DFT (PBEsol) run on MnGaAl₂(100) slab in I4/mmm, 5.6 Å thick layer finished: vacuum work function = 4.63 eV
HSE12s run on Mg₃Si₂(100) slab in P4₃2₁2, 5.2 Å thick layer finished: vacuum work function = 3.82 eV